Computed values

Formula & Space group & Theory & g(E_F) [per eV per atom] \\
\hline
PuB6 & Pm-3m, #221 & r²SCAN & 0.36 \\
La2MgSn8 & P4/mmm, #123 & r²SCAN & 0.50 \\
Cr2Rh3Zn & Pmmm & r²SCAN & 0.83 \\
SrMgAu4Sn2 & R-3m & r²SCAN & 0.31 \\
Nb3Cr8Si8 & Pnma & r²SCAN & 0.57 \\
Ca2Cu3InGa4 & P-4m2, #115 & r²SCAN & 0.38 \\
Ti2Ta8Ru & C2/m, #12 & r²SCAN & 1.16 \\
YZnSn & P63/mmc, #194 & r²SCAN & 0.15 \\
Mg2Co5P3 & Cmc21 & r²SCAN & 0.29 \\
Ta5Ga13 & Cmmm, #65 & r²SCAN & 0.26 \\
Zr3Pt3ZnAl2 & Amm2, #38 & r²SCAN & 0.51 \\
Sc5HfAl6 & Immm, #71 & r²SCAN & 0.45 \\
CaPd2Sn3 & C2/m, #12 & r²SCAN & 0.32 \\
Y8Si3PTe3 & R-3m, #166 & r²SCAN+rVV10 & 0.36 \\
Ni5Si3 & Cmmm, #65 & r²SCAN & 0.40 \\
NaCaRh4Ge4 & P4/mmm & r²SCAN & 0.31 \\
Ba6Pd2TlBr3 & C2/m & r²SCAN+rVV10 & 0.48 \\
Sr3Zn2In4 & C2/m & r²SCAN & 0.40 \\
Pt4Zn & I4/m & r²SCAN & 1.00 \\
Ce2Pt4Si2P & Cm, #8 & r²SCAN & 0.53 \\
AgBi2SbTe4 & P2/m, #10 & r²SCAN+rVV10 & 0.50 \\
Sc6PdGe2 & P-62m & r²SCAN & 0.54 \\
MgIr5Al4 & P4/mmm, #123 & r²SCAN & 0.12 \\
Y3Cu4Ga2 & C2/m, #12 & r²SCAN & 0.66 \\
LaNiAu & P21/c, #14 & r²SCAN & 0.59 \\
Ca2AuZn2 & C2/m & r²SCAN & 0.55 \\
La2ZnGa2 & C2/m, #12 & r²SCAN & 0.55 \\
YZrPd6 & P4/mmm, #123 & r²SCAN & 0.19 \\
Ca2Au3Ge & Pmm2, #25 & r²SCAN & 0.32 \\
Sb4Te2S & R-3m, #166 & r²SCAN+rVV10 & 0.009 \\
KFe3Cl12 & R3c, #161 & r²SCAN+U+rVV10 & 0.35 \\
Ca5Cu3 & P4/mmm, #123 & r²SCAN & 0.80 \\